DFT-PBEsol predicts that Cs2RbMg3H9 [R-3m] has a C33 of 72.95 GPa, a C44 of 17.02 GPa, an ω_max(Γ) of the simulation cell of 1277 cm⁻¹, an E_mix (ref. CsMgH3 and RbMgH3, both R-3m) of -0.327 meV/atom, a Poisson's ratio (Voigt–Reuss–Hill average) of 0.190 and a vL (polycrystal) of 4.117 km/s.